H4 Na2 Pt1 [I4/mmm, tetragonal] was studied in MACE-MPA-0 (machine-learned potential), where its bulk modulus equals 31 GPa.

ordered Si0.75Sn0.25 [P-4m2, tetragonal] (under biaxial strain of +0.8% in the (001) plane) was studied in PBE, where its volume equals 24.1 Å³/atom.